When SrIn$_2$ in P6$_3$/mmc is calculated with r2SCAN, the integrated solar absorptance A$_{sol}$ of an optically flat surface is 40 %, the −Re(ε)/Im(ε) at a wavelength of 555 nm is 0.51, the reflectance (555 nm) is 69 %, the T$_{vis}$ (daylight, 10 nm thick film) is 14 %, the reflectance difference between polarizations at 555 nm is 12 points and the intermediate-to-maximum principal plasma frequency ratio is 1. When BaZn$_2$Al$_2$ in I4/mmm is calculated with r2SCAN, the integrated solar absorptance A$_{sol}$ of an optically flat surface is 40 %, the −Re(ε)/Im(ε) at a wavelength of 633 nm is 0.05, the reflectance (633 nm) is 55 %, the T$_{vis}$ (daylight, 10 nm thick film) is 21 % and the reflectance difference between polarizations at 633 nm is 6 points. We ran r2SCAN on CaGa in Cmcm and found that its integrated solar absorptance A$_{sol}$ of an optically flat surface is 41 %, its −Re(ε)/Im(ε) at a wavelength of 633 nm is 0.36, its reflectance (633 nm) is 62 % and its T$_{vis}$ (daylight, 10 nm thick film) is 33 %. When SrZnIn in P63/mmc is calculated with r2SCAN, the integrated solar absorptance A$_{sol}$ of an optically flat surface is 38 %, the −Re(ε)/Im(ε) at a wavelength of 250 nm is 0.54, the reflectance (250 nm) is 45 %, the T$_{vis}$ (daylight, 10 nm thick film) is 44 % and the reflectance difference between polarizations at 250 nm is 31 points. We ran r2SCAN on CaNi2Si in Cmcm and found that its integrated solar absorptance A$_{sol}$ of an optically flat surface is 44 %, its −Re(ε)/Im(ε) at a wavelength of 633 nm is 0.13, its reflectance (633 nm) is 55 %, its T$_{vis}$ (daylight, 10 nm thick film) is 30 %, its reflectance difference between polarizations at 633 nm is 6 points and its intermediate-to-maximum principal plasma frequency ratio is 0.97. When AuGaAl in F$\bar{4}$3m is calculated with r2SCAN, the integrated solar absorptance A$_{sol}$ of an optically flat surface is 30 %, the −Re(ε)/Im(ε) at a wavelength of 633 nm is 0.72, the reflectance (633 nm) is 55 %, the T$_{vis}$ (daylight, 10 nm thick film) is 49 % and the reflectance difference between polarizations at 633 nm is 0 points. We ran r2SCAN on BaMg$_5$ in P6/mmm and found that its integrated solar absorptance A$_{sol}$ of an optically flat surface is 29 %, its −Re(ε)/Im(ε) at a wavelength of 250 nm is 2.25, its reflectance (250 nm) is 71 %, its T$_{vis}$ (daylight, 10 nm thick film) is 27 %, its reflectance difference between polarizations at 250 nm is 5 points and its intermediate-to-maximum principal plasma frequency ratio is 0.85. When YNiAl$_2$ in Cmcm is calculated with r2SCAN, the integrated solar absorptance A$_{sol}$ of an optically flat surface is 44 %, the −Re(ε)/Im(ε) at a wavelength of 633 nm is 0.05, the reflectance (633 nm) is 54 %, the T$_{vis}$ (daylight, 10 nm thick film) is 24 %, the reflectance difference between polarizations at 633 nm is 6 points and the mean interband contribution to Im ε between 800 and 2500 nm is 25.8. We ran r2SCAN+rVV10 on BaPtZn$_4$ in P$\bar{6}$m2 and found that its integrated solar absorptance A$_{sol}$ of an optically flat surface is 29 %, its −Re(ε)/Im(ε) at a wavelength of 633 nm is 0.85, its reflectance (633 nm) is 70 %, its T$_{vis}$ (daylight, 10 nm thick film) is 34 %, its reflectance difference between polarizations at 633 nm is 13 points and its intermediate-to-maximum principal plasma frequency ratio is 0.68. We ran r2SCAN on SrCu in P6$_3$/mmc and found that its integrated solar absorptance A$_{sol}$ of an optically flat surface is 34 %, its −Re(ε)/Im(ε) at a wavelength of 555 nm is 1.42, its reflectance (555 nm) is 65 %, its T$_{vis}$ (daylight, 10 nm thick film) is 57 %, its reflectance difference between polarizations at 555 nm is 21 points and its intermediate-to-maximum principal plasma frequency ratio is 0.99. When SnNbS4 in P-3m1 is calculated with r2SCAN, the integrated solar absorptance A$_{sol}$ of an optically flat surface is 73 %, the T$_{vis}$ (daylight, 200 nm thick film) is 4 %, the intermediate-to-maximum principal plasma frequency ratio is 1, the reflectance (555 nm) is 26 %, the −Re(ε)/Im(ε) at a wavelength of 555 nm is 0.00 and the reflectance difference between polarizations at 555 nm is 2 points. We ran r2SCAN on Mg$_3$CuZn$_5$ in P$\bar{3}$m1 and found that its integrated solar absorptance A$_{sol}$ of an optically flat surface is 25 %, its −Re(ε)/Im(ε) at a wavelength of 300 nm is 1.99, its reflectance (300 nm) is 76 %, its T$_{vis}$ (daylight, 10 nm thick film) is 12 %, its reflectance difference between polarizations at 300 nm is 4 points and its intermediate-to-maximum principal plasma frequency ratio is 1.